gallium antimonate (GaSbO4) (space group I41md), temperature: 300, bands: hse06, carriers: electrons, doping: 19 by AMSET (r²SCAN's bands fitted to HSE06's, with spin-orbit coupling) -> S (AMSET, ne = 10¹⁹ cm⁻³, T = 300 K) -116 μV K⁻¹, peak n-type thermoelectric power factor S²σ at 300 K from AMSET 3.8 μW/(cm K²), AMSET-calculated best-axis power factor (PF) at 300 K, maximized over electron concentration 4.3 μW/(cm K²), thermoelectric power factor (PF) anisotropy ratio, best/worst axis, with electron doping optimised for the best axis (AMSET, T = 300 K) 1.3, zT_max (n-type, 300 K, assumed κ_lat) 0.10
Fe2BiLaO6 (space group R3) by r²SCAN+U -> mass density 7.50 g/cm3
SnTi3O8 (space group Immm) by a calculation of effective masses (r²SCAN on HSE06's structure, without spin-orbit coupling) -> electron density-of-states effective mass 1.42 mₑ, density of states effective mass of holes mdh 2.01 mₑ, mean hole effective mass mh* 1.94 mₑ, smallest splitting between the lowest and next conduction bands near the conduction band minimum 0.14 eV, electron effective mass in the lightest direction 0.73 mₑ, effective electron mass mn* in the direction of largest mass 5.73 mₑ
HP-vanadyl pyrophosphate by r²SCAN+U -> net spin moment 0.00 μB per atom